DFT results

With HSE06 hybrid DFT, we obtain for a nearest-neighbor Al$_{\mathrm{Zn}}$–O$_{\mathrm{i}}$ pair in InGaZnO$_{4}$ (IGZO) (space group #10) (cation-ordered cell, M = 1 μB at charge 0, M = 0 μB at charge -1) (remark: one charge is never the lowest (negative U)) an offset ΔQ of the potential energy curve minima for charge states 0 and -1 of 4.05 amu^½ Å and a max. atomic displacement, 0/-1 of 0.31 Å. With r2SCAN on HSE06 geometries, we obtain for a nearest-neighbor Ga$_{\mathrm{Al}}$–H$_{\mathrm{i}}$ pair in α-aluminium oxide (space group #167) (charge 0, spin 1/2, about C3 symmetry, nucleus: O with 4 Al at 1.87 to 1.99 Å and 1 H at 2.02 Å, 2.02 Å from the atom with the most spin, mean of 3 alike) (remark: this charge is never the stable one) a C$_{Q}$(¹⁷O) of 2.11 MHz and a spin-up minus spin-down electron count in the atom's Voronoi cell of 0.051 electrons. Calculations on an O atom (bonded to 2 In and 2 Ga; 3.78 Å from the defect) at an O vacancy holding two H (charge 0; as two H on metals; the missing O was bonded to 4 In; nearest metals In at 2.2 Å, In at 2.2 Å, In at 2.3 Å, In at 2.4 Å and Ga at 3.7 Å) in amorphous In-Ga oxide (In:Ga = 2:1) with r2SCAN meta-GGA (remark: not checked against measurements; a learned potential made the glass; with the core hole its sign may differ) yield an O 1s binding energy shift in the initial-state approximation, relative to the O mean in the pristine film of 0.15 eV and an initial-state O 1s core-level binding energy shift relative to the same atom in the defect-free structure of -0.01 eV. Calculations on Ir$_{\mathrm{Si}}$ in beta-silicon carbide (M$_{tot}$ = 0 μ_B at q = +1, M$_{tot}$ = 1 μ_B at q = 0) with DD-r2SCAN yield a (0/+) defect level above the top of the valence band of 2.02 eV and a (0/+) defect level below the bottom of the conduction band of 0.59 eV. Calculations on an O atom (bonded to 2 In and 2 Zn; 3.03 Å from the defect) at interstitial H (charge +1; as a hydroxyl; nearest metals Zn at 2.4 Å, Zn at 2.6 Å, In at 2.7 Å, In at 2.9 Å and In at 2.9 Å) in a-In-Zn-O (cation ratio In:Zn = 2:1) with r2SCAN meta-GGA (remark: such values missed their lab check; a learned potential made the glass; the sign means little, as η is near 1) yield a ¹⁷O quadrupole coupling C_Q (eQV_zz/h) of -2.01 MHz and an electric field gradient asymmetry parameter of 0.94. Calculations on Cd$_{\mathrm{Ru}}$ in RuSi (ruthenium monosilicide) (space group #221) with PBEsol on r2SCAN geometries (remark: not checked against measurements; may not be converged with the cell's size) yield a Cd impurity formation energy, referenced to bulk Cd and bulk Ru of 4.68 eV. With DD-r2SCAN, we obtain for Ti$_{\mathrm{Hf}}$ in ordered Hf$_{0.5}$Zr$_{0.5}$O$_{2}$ (space group #7) (M$_{tot}$ = 1 μ_B at q = -1, M$_{tot}$ = 2 μ_B at q = -2) (remark: such barriers missed their lab check, and real ones can be far lower) a Marcus activation energy for electron capture by the defect in charge state -1 of 0.00 eV. With LC-ωPBE-D3(BJ)/SMD//B3LYP-D4 with no outer waters, we obtain for the reaction [Pt(NH$_{3}$)(OH)$_{4}$(H$_{2}$O)] + NH$_{3}$ ⇌ [Pt(NH$_{3}$)$_{2}$(OH)$_{4}$] + H$_{2}$O in aqueous solution (remark: not checked against measurements, and ωB97M-V/SMD's mean absolute error on binding constants is 9.3 log units) a common logarithm of the reaction equilibrium constant at 25 °C of 13.9. With r2SCAN meta-GGA, we obtain for an O atom (bonded to 2 Ga and 1 Zn; 3.89 Å from the defect) at an O vacancy with one H 2.6 Å away (charge -1; as H on metal; the missing O was bonded to 3 Ga; the metals nearest to the vacant site are Ga at 1.4 Å, Ga at 1.6 Å, Ga at 2.2 Å, Ga at 3.4 Å and Zn at 3.4 Å) in a-Ga-Zn-O (cation ratio Ga:Zn = 2:1) (remark: not checked against measurements; a learned potential made the glass; metals trap two of the electrons; without the cell's charged background, about 0.2 eV higher per unit of positive charge; with the core hole its sign may differ) an O 1s binding energy shift in the initial-state approximation, relative to the O mean in the pristine film of 0.01 eV and an initial-state O 1s core-level binding energy shift relative to the same atom in the defect-free structure of -0.11 eV. Calculations on S substitution for Si at the Si-terminated NiSi$_{2}$(111) ∥ N-terminated TiN(111) CSL interface (one solute per 0.88 nm² of interface, lattice-matched at 7:12 surface cells with a 10.9° twist, mismatch strain of -2.8% and -2.8% taken up by TiN) with r2SCAN meta-GGA (remark: this method missed its lab check; an idealized interface, with no sites tried inside the TiN; the fracture surfaces are metastable; the conductor would break within itself first) yield a Rice-Wang change in cleavage work per impurity atom (negative when embrittling), impurity left on the NiSi$_{2}$ side of the cleaved interface of -1.87 eV and a change in interfacial work of separation ΔW$_{sep}$ per area, solute on the NiSi$_{2}$ side after fracture of -0.34 J/m². With r2SCAN meta-GGA, we obtain for an isolated 2.95 nm thick (10$\bar{1}$1) slab of Re (rhenium) (space group #194) (28 atomic planes, top and bottom Re-terminated and truncated 0.35 Å above the next plane, [1$\bar{2}$10] transport at 300 K) (remark: not checked against measurements) a width-normalized ballistic conductance at ΔE$_{F}$ = -0.2 eV of 35.7 G₀/nm, a width-normalized ballistic conductance at ΔE$_{F}$ = -0.1 eV of 35.1 G₀/nm, a width-normalized ballistic conductance at ΔE$_{F}$ = +0.1 eV of 35.3 G₀/nm and a width-normalized ballistic conductance at ΔE$_{F}$ = +0.2 eV of 35.0 G₀/nm. With DFT-LDA, we obtain for calcium and tungsten co-doped HfO$_{2}$, monoclinic P21/c polymorph, 6.25% and 6.25% of cation sites respectively (fully relaxed, single Hf$_{28}$Ca$_{2}$W$_{2}$O$_{64}$ SQS) (remark: not checked against measurements) an energy relative to the polar o-phase (Pca2_1) of -38.3 meV per formula unit. With ωB97M-V//ωB97X-D3(BJ), we obtain for the gas-phase formation of Ga(CH$_{3}$O)$_{3}$ and CH$_{4}$ from Ga(CH$_{3}$O)$_{2}$(CH$_{3}$) and CH$_{3}$OH by protonolysis (remark: this method missed its lab check on activation energies) an activation enthalpy at 298 K relative to the separated reactants on the singlet surface of 66.7 kJ mol⁻¹. With HSE06-D3(BJ)//r2SCAN+rVV10, we obtain for the etch step (*Ge)SiI3 + H2O(g) → *GeH + SiI3(OH)(g) (H2O breaking the last Si-Ge back bond) on Ge(111) with a monolayer of H (one on each outermost Ge atom) (cell area 1.25 nm²) (remark: its k-points omit Γ, so the gap may be too wide) a calculated HOMO–LUMO gap of the thin slab before the step, including surface states of 1.82 eV, an energy of the highest occupied state of the initial slab, referenced to vacuum of -5.10 eV, a slab LUMO energy vs. vacuum before the reaction step of -3.28 eV, a calculated E$_{gap}$ (thin slab, incl. surface states, TS) of 1.29 eV, a calculated thin-slab band gap including surface states after the reaction step and removal of any gaseous product of 1.82 eV and a slab HOMO energy vs. vacuum after reaction, with any gas-phase product removed of -4.87 eV. Calculations on solid Fe(C7H8BO2)(C5H5) (C7H8BO2 has SMILES c1cc[c-](B2OCCO2)c1) (molecular crystal structure, sp. gr. P212121, primitive cell containing 4 f.u.) with r2SCAN-D4//rev-vdW-DF2 (remark: the same calculation in rev-vdW-DF2 missed its lab check on differences between like compounds) yield a static energy of sublimation ΔE$_{sub}$, phonons and molecular vibrations excluded of 103.8 kJ mol⁻¹, a ΔH$_{sub}$(298 K) of 97.7 kJ mol⁻¹ and a change in D4 dispersion energy on sublimation (static, gas minus crystal) of 61.3 kJ mol⁻¹. Calculations on In$_{\mathrm{Nb}}$ in NbC (niobium(IV) carbide) (space group #225) with RPBE on r2SCAN geometries (remark: not checked against measurements; the ideal crystal is unstable in this method) yield an In impurity formation energy, referenced to bulk In and bulk Nb of 5.10 eV. Calculations on the reaction Sc(N(CH3)2)3* → Sc(CH3NCH2)(N(CH3)2)2* + H* on Al/Sc-terminated Al3Sc(111) precovered with 3.4 CH3CH(CH2)CH3 per nm² (supercell area of 2.03 nm²) with harmonic transition-state theory on optB88-vdW//rev-vdW-DF2 (remark: the same calculation in rev-vdW-DF2 missed its lab check on clean surfaces' barriers; may be too fast, as any rise to the separated fragments isn't counted) yield a log10 of the forward rate constant in s⁻¹ at 200 °C of -5.5, a log10 of the forward rate constant in s⁻¹ at 300 °C of -2.9, a log10 of the forward rate constant in s⁻¹ at 400 °C of -1.0 and a log10 of the reactive uptake coefficient at 300 °C, excluding site blocking by the layer of -11.4. With PBEsol ΔSCF on HSE06 geometries, we obtain for an Al atom (bonded to 4 N at 1.87 to 1.91 Å; 2.3 Å from the defect's centre; 0.9 Å into the Al0.25Ga0.75N from the interface at the N face (000-1) of GaN) at interstitial H (charge +1; 2.3 Å into the Al0.25Ga0.75N from the interface at the N face (000-1) of GaN) in a stack of epitaxial Al$_{0.25}$Ga$_{0.75}$N constrained to the in-plane lattice of its GaN(0001) substrate (remark: atoms' shifts narrowly missed their lab check; one small model of the interface; the alloy is an ordered stand-in; the frozen core made Al's shifts 12% off in test molecules) an Al 2p CLS vs. the mean BE in the defect-free Al$_{0.25}$Ga$_{0.75}$N interior of 0.32 eV, an initial-state component of the Al 2p binding-energy shift, referenced to the average peak position inside the pristine Al$_{0.25}$Ga$_{0.75}$N of 0.30 eV and a final-state shift ΔE$_{fin}$(Al 2p) relative to the defect-free Al$_{0.25}$Ga$_{0.75}$N interior mean of 0.02 eV. With r2SCAN meta-GGA, we obtain for an O atom (bonded to 4 In; 3.78 Å from the defect) at interstitial H (charge -1; as a hydroxyl; nearest metals In at 2.6 Å, In at 2.6 Å, In at 2.8 Å, In at 2.9 Å and Zn at 2.9 Å) in amorphous oxide with a metal composition of In:Ga:Zn = 10:1:1 (remark: not checked against measurements; a learned potential made the glass; metals trap two of the electrons, and in HSE06 such forms are almost never as stable as charge +1; includes a lasting rearrangement of the glass; without the cell's charged background, about 0.2 eV higher per unit of positive charge; with the core hole its sign may differ) an O 1s binding energy shift in the initial-state approximation, relative to the O mean in the pristine film of 0.11 eV and an initial-state O 1s core-level binding energy shift relative to the same atom in the defect-free structure of 0.06 eV. Calculations on SiGe (F-43m) with V on 3.12% of the Ge sites (7.3×10²⁰ cm⁻³) (ordered alloy, periodic array of neutral dopants, at the undoped r2SCAN lattice, no spin-orbit coupling) with r2SCAN meta-GGA (remark: not checked against measurements) yield a centroid of the second-lowest minority-spin V d band in the conduction band, measured from the valence band maximum of 3.10 eV, a lower edge of the second-lowest minority-spin V d band in the conduction band relative to the VBM of 2.98 eV, a top of the second-lowest minority-spin V d level in the conduction band above the valence band edge of 3.24 eV, a filling of the second minority-spin V d level counted up from the lowest, in the conduction band of 0.0 % and a vanadium fraction of the second-lowest minority-spin V d-derived level in the conduction band of 36 %. With rev-vdW-DF2, we obtain for the reaction Al(C2H5)2(dmap)* → Al(C2H5)(dmap)* + C2H5* on Al/Cu-terminated η2-CuAl(001) (axes b < c < a) (dmap: 1-dimethylamino-2-propoxide) (remark: this method missed its lab check; the barrier may be too low, as DFT didn't follow the whole path; the barrier may be far too high, as the path may not begin at the reactant's lowest pose) an activation energy (E$_{a}$) relative to the adsorbed reactant state of 0.51 eV and a transition-state energy relative to the gas-phase reactant of -1.60 eV. With HISS, we obtain for a dangling bond on a Ga atom back-bonded to two As and one O, near the interface between Al$_{2}$O$_{3}$ and GaAs(001) terminated by Ga (0.8 Å into the GaAs from interface 1, the upper cation-terminated (001) face of GaAs against Al2O3, total charge 0, reaction: among the atoms of Ga-H + HF, a step that breaks Ga-H, Al-O, Al-O, O-Al and F-H and forms Ga-O, O-Al, O-Al, Al-F, Al-F, Al-O, Al-O and H-H) (remark: one path at one site in one model; a more direct path may be much lower; the start was held apart, and is no minimum; a doubtful saddle; no saddle lies above both ends; not checked against measurements) a forward reaction barrier of 0.00 eV. Calculations on a nearest-neighbor Ba$_{\mathrm{Hf}}$–Ta$_{\mathrm{Hf}}$ pair in monoclinic hafnium dioxide (energetically preferred configuration in each charge state) with HSE06 hybrid DFT (remark: the spin is unsure; the pair may not be bound; the supercell may bias an open shell's anisotropy; not checked against measurements) yield a gradient of formation energy against tensile biaxial strain, (001) plane, charge -3, p-type limit (E$_{F}$ at VBM) of -481 meV/% and a ∂E$_{form}$/∂ε for [100] uniaxial loading with free lateral relaxation, tensile strain positive, charge -3, Fermi energy at the VBM of -245 meV/%. With r2SCAN+rVV10, we obtain for the reaction Zr* + 4 F* + 2 C2H6(g) → Zr vacancy + ZrF2(C2H5)2(g) + 2 HF(g) at a top Zr atom (originally bonded to 6 F) on a-ZrF$_{4}$ (1.39 nm² supercell) (remark: this method missed its lab check on which materials etch; one site of one small amorphous model) an energy of the overall reaction per atom removed of 7.95 eV. With HSE06 on r2SCAN geometries, we obtain for an In atom (bonded to 5 O at 2.09 to 2.23 Å) in amorphous oxide with a metal composition of In:Ga:Zn = 2:1:2 (pristine, quenched model 6) (remark: such values missed their lab check, which had only other elements; a learned potential made the glass) a ¹¹⁵In NMR quadrupolar coupling parameter C_Q of 83 MHz. Calculations on the band of the bend of SiH bonded to three Si (8 modes per cell) beside the reacting site before the step BCl3(g) → BCl2* + Cl* (at two bonded surface atoms (bare Si and bare Si)) on otherwise H-terminated Si(110) (1.3 nm² surface cell) with GGA-PBEsol (remark: not checked against measurements; rough, from few k-points) yield an infrared intensity per cell, sum of the two in-plane polarizations of 2200 km/mol. With r2SCAN meta-GGA, we obtain for an O vacancy plus F close to the interface between Al$_{2}$O$_{3}$ and the (110) face of In$_{0.5}$Ga$_{0.5}$As (in a-Al$_{2}$O$_{3}$, 0.3 Å from In$_{0.5}$Ga$_{0.5}$As/Al$_{2}$O$_{3}$ interface 1 at the top In$_{0.5}$Ga$_{0.5}$As(110) surface) (remark: one site in one model; includes a wider rearrangement of the stack; not checked against measurements) a binding energy of F relative to an interstitial F 5.6 Å into the amorphous Al$_{2}$O$_{3}$, E$_{F}$ at the valence-band maximum of In$_{0.5}$Ga$_{0.5}$As (positive = bound) of -0.45 eV, a F passivation (binding) energy vs. interstitial F at 5.6 Å depth in amorphous Al$_{2}$O$_{3}$, E$_{F}$ − E$_{V}$ = E$_{g}$/2 in In$_{0.5}$Ga$_{0.5}$As, positive if bound of -0.64 eV and an E$_{b}$ (>0 bound) vs. interstitial F at 5.6 Å in a-Al$_{2}$O$_{3}$, E$_{F}$ = E$_{CBM}$(In$_{0.5}$Ga$_{0.5}$As) of -0.83 eV. Calculations on an ordered monolayer of the thiol C8H18S (R-SH → RS* + H*, R = octyl, H* on a surface anion) on bare (110) surface of RuO$_{2}$ (3.4 molecules/nm², 2 per cell) with BEEF-vdW on rev-vdW-DF2 geometries (remark: not checked against measurements; r2SCAN+rVV10's magnetism here may be an artefact) yield a Φ$_{bare}$ of 5.79 eV. Calculations on Cl diffusion into the Sc-terminated ScSi(010) surface (axes c < a < b, 1.7 Cl atoms/nm², from its most stable site on the surface to that 2.15 to 4.3 Å deep) with BEEF-vdW on rescaled rev-vdW-DF2 geometries (remark: not checked against measurements; the saddle leads to a state with a displaced host atom) yield an overall energy barrier without zero-point correction of 5.90 eV. With r2SCAN meta-GGA, we obtain for diffusion of the pair of substitutional P and a vacancy on Si sites along the (110) twin boundary in MnP-type NiSi (remark: not checked against measurements) an E$_{m}$ along [001] of 1.86 eV, an E$_{m}$ along [1$\bar{1}$0] of 1.86 eV, an excess migration barrier over bulk for the easiest direction of 0.38 eV and a migration barrier in the easiest direction minus the bulk's, plus the segregation energy of -0.35 eV. With r2SCAN meta-GGA, we obtain for an interstitial H defect in the near-interface region of a HfO$_{2}$/SiO$_{2}$/Si$_{0.5}$Ge$_{0.5}$(001) stack with the Si$_{0.5}$Ge$_{0.5}$ strained to match Si (0.6 Å into the amorphous SiO2 from interface 1, the upper (001) face of Si0.5Ge0.5 against SiO2, bonded to 1 Ge + 1 Si at charge +1, bonded to 1 Si at charge -1) (remark: one site in one model; shallow levels aren't counted; its rebonding leaves an atom further out short of a bond; its depth differs with its charge) a q(E$_{F}$ = E$_{VBM}$), Si$_{0.5}$Ge$_{0.5}$ of 1 e and a q (E$_{F}$ at Si$_{0.5}$Ge$_{0.5}$ CBM) of -1 e. Calculations on a Ga atom (bonded to 5 O; 2.02 Å from the defect) at an O vacancy (charge +2; the missing O was bonded to 2 Ga and 1 Zn; nearest metals Ga at 2.0 Å, Zn at 2.2 Å, Ga at 2.2 Å, Ga at 2.9 Å and Ga at 2.9 Å) in amorphous oxide with a metal composition of In:Ga:Zn = 1:3:2 with HSE06 on r2SCAN geometries (remark: such values missed their lab check; a learned potential made the glass) yield a ⁷¹Ga C_Q of -16.5 MHz.